First-principles data

With r²SCAN + T-matrix and Boltzmann transport, we obtain for Ca incorporated on the C sublattice in 4H-silicon carbide (4H, h-site C, charge +3, 1 unpaired electron, off-site relaxation of Ca, defect density 1e20 cm⁻³, without scattering by free carriers) (remark: this method missed its lab check on dopants that give free carriers; the defect's scattering is probably a little low; leaves out scattering by the defect's spin or reorientation; rough, as its electronic state depends on the k-points) a mean defect-induced phonon scattering rate at 2 THz of 1.8 ns⁻¹, a mean defect-induced phonon scattering rate at 3 THz of 170 ns⁻¹, a mean defect-induced phonon scattering rate at 4 THz of 94 ns⁻¹, a mean defect-induced phonon scattering rate at 6 THz of 170 ns⁻¹, a mean defect-induced phonon scattering rate at 8 THz of 200 ns⁻¹ and a mean defect-induced phonon scattering rate at 12 THz of 190 ns⁻¹. Calculations on one O atom on freestanding h-BN monolayer with a 6-atom vacancy cluster (one hexagon) (at its landing spot on the sheet) with HSE06-D3(BJ) on r²SCAN+rVV10 geometries yield a calculated Γ-point band gap (66-atom sheet supercell) of 3.12 eV. Calculations on H on As's site in Ga7AlAs8 in F-43m (an ordered alloy, on the 16e site with 4 Ga neighbours at a mean 2.46 Å) with DFT-r2SCAN yield a Bader charge of the H atom in charge state +2 of -0.42 e, a Bader charge of the H atom in charge state 0 of -0.40 e and a Bader charge of the H atom in charge state -2 of -0.40 e. Calculations on Au incorporated on the Ga sublattice in zinc-blende gallium arsenide (charge +1, spin 3/2, about C3v symmetry, nucleus: Au with 4 As at 2.51 to 2.53 Å, part of the defect and with the most spin) with DD-PBE0 on HSE06 geometries (remark: the ground state is unsure) yield a spin density integrated over the atom's Voronoi cell of 0.409 electrons. Calculations on a (111) superlattice of perovskite BaTiO3 and BaSnO3 (2 and 2 cation planes in turn, stress-free, space group R-3m, pseudocubic axes a ≤ b ≤ c) with DFT-PBEsol (remark: the same calculation in PBEsol on the r2SCAN+rVV10 structure missed its lab check) yield a clamped-ion permittivity ε∞,a of 5.48, a high-frequency dielectric constant along b of 5.48 and a high-frequency relative permittivity parallel to the c axis of 5.48. Calculations on zirconium-doped wurtzite AlN (6.25% of the cation sites) with 2.08% compensating cation vacancies ((0001) film under 0% biaxial strain, one quasirandom Al44Zr3N48 supercell, lowest of the unconstrained polarization-reversal paths found, 48 f.u. reversed) with r²SCAN+rVV10 (remark: not checked against measurements) yield a polarization reversal barrier of 81.0 meV per formula unit. Calculations on an added oxygen atom in amorphous W4N (averaged over cells, most stable site half occupied in equilibrium with ideal triplet O2 gas) with RPBE on rescaled r²SCAN geometries (remark: not checked against measurements; a site's energy may be too low, if the glass itself settled; a most stable site has a host atom moved to another place, and a lower one may have been missed; the glass itself settled at a site, which makes this unsure; a cell of the glass isn't fully settled; the search's rougher settings may have chosen the wrong site or path; a learned potential made the glass) yield a log₁₀ P (gas pressure P in bar) at 25 °C of -67.4, a log₁₀ P (gas pressure P in bar) at 100 °C of -51.9 and a log₁₀ P (gas pressure P in bar) at 400 °C of -24.5. Calculations on dissolved Cr in ZrB2 in P6/mmm (rich limits set by the pure elements or spontaneous vacancies, ignoring other compounds) with DFT-r2SCAN (remark: not checked against measurements; may not be converged with the cell's size; this route is in doubt) yield an activation energy for interstitial diffusion at equilibrium under Zr-rich conditions, referenced to the most stable site of 7.45 eV and an activation energy for interstitial diffusion at equilibrium under B-rich conditions, referenced to the most stable site of 10.65 eV.